Calculated properties

CH₃CH₂I* → C₂H₅* + I* on Cp-precovered Mo(110) (2.3 Cp/nm²), 1.75 nm² of surface per periodic cell / optB88-vdW//rev-vdW-DF2 (remark: the same calculation in rev-vdW-DF2 missed its lab check on clean surfaces' barriers; the clean surface's cell may differ in width) / energy of the transition state less that on the clean surface, both relative to the gas: 0.05 eV
CoH(PF₃)₄* → Co(PF₃)₄* + H* on Si-terminated CoSi₂(111) with 6.1 Si/nm² preadsorbed, 1.49 nm² of surface per periodic cell / RPBE//rev-vdW-DF2 (remark: the barrier may be too low, as DFT didn't follow the whole path; the clean surface's cell may differ in width) / energy of the transition state less that on the clean surface, both relative to the gas: -0.70 eV